{"formula": "Rh3Si2", "sg": "P-3m1", "case": "biaxial ε_∥ = +2%, (0001) plane", "xc": "r2SCAN meta-GGA", "V/N [Å³ per atom]": 14.0}
{"formula": "Ba2TiNbO6", "sg": "P4/mmm", "xc": "PET-OMat-S (machine-learned potential)", "V/N [Å³ per atom]": 13.8}